DFT results

compound  space group  system  functional  result
TiNbAlC  P63mc  -  DFT (r2SCAN)  DOS within ~0.2 eV of EF 0.336 states/eV per atom
BaHgPb  C2/m  under biaxial strain of +1.5% in the (001) plane  DFT (r2SCAN)  DOS within ~0.2 eV of EF 0.204 states/eV per atom; E_strain 2.799 meV/atom; average in-plane normal stress (+ tensile, − compressive) 0.988 GPa